compound & system & theory & result \\
\hline
bare NiSi(010), in the setting Pnma, whose b is the shortest axis & recoil ejection of Si from the surface, kick 25° from the outward normal at a random open azimuth to the Si atom, which has 4 Si-Ni and 1 Si-Si bonds to the surface and lies 0.01 Å below the highest atom, 1.13 nm² cell at 0 K, one trajectory after a recoil of 9.137 eV & r2SCAN molecular dynamics & restoring force on the silicon atom at t = 8.03 fs 1.33 eV/Å; restoring force on the silicon atom at t = 15.21 fs 1.85 eV/Å; restoring force on the silicon atom at t = 22.84 fs 2.44 eV/Å; restoring force on the silicon atom at t = 31.05 fs 2.73 eV/Å; restoring force on the silicon atom at t = 41.58 fs 2.17 eV/Å; restoring force on the silicon atom at t = 54.81 fs 1.57 eV/Å \\
F-passivated 2×1 Si(100) surface with each dimer atom capped by a single F & recoil ejection of Si from the surface, Si launched straight out along the surface normal, E_recoil = 13.61 eV, 4×Si-Si bonds, 2.71 Å under the highest atom, A = 1.18 nm², T = 0 K, one run & r2SCAN molecular dynamics & restoring force on the silicon atom at t = 55.36 fs 1.10 eV/Å; restoring force on the silicon atom at t = 67.39 fs 1.15 eV/Å; restoring force on the silicon atom at t = 78.66 fs 1.09 eV/Å; restoring force on the silicon atom at t = 93.81 fs 0.55 eV/Å; restoring force on the silicon atom at t = 110.54 fs 0.38 eV/Å \\